DFT results

| Formula | Symmetry | System | Method | Result |
|---|---|---|---|---|
| Ba2OI2 | Ibam | neutral missing I atom, 30-site supercell | r2SCAN+D4 | net spin magnetic moment per cell 1 μB; maximum site-projected spin moment 0.014 μB |
| titanium nickel germanide TiNiGe2 | Pmn21 | - | r2SCAN meta-GGA | density of states within about 0.2 eV of the Fermi energy 0.439 states/eV per atom |
| (100) LaSi2NbO8 surface | I-4m2 | slab thickness = 7.0 Å | PBE0@PBE | calculated smallest direct gap 5.272 eV |
| Al-In compound Al3In | I4/mmm | - | DFT-LDA | volume per atom 18.1 A^3/atom |